Computed values

RPBE gives zirconium interfacial diffusion at the coincidence-lattice interface of Rh(111) against O-terminated SiO2 α-quartz (0001) (domain-matched at 13:4 surface unit cells, 13.9° twist, SiO2 carrying strains of -1.5% and -1.5%) (remark: the same calculation in r2SCAN missed its lab check; an idealized interface; metastable, as the host can rebuild around the defect) an E_m(Zr_Rh–V_Rh) along [-101] of 2.10 eV, an E_m(Zr_Rh–V_Rh) along [1-21] of 2.10 eV, a zirconium interstitial or interstitialcy migration barrier in the [-101] direction of 1.65 eV and a zirconium interstitial or interstitialcy migration barrier in the [1-21] direction of 1.65 eV.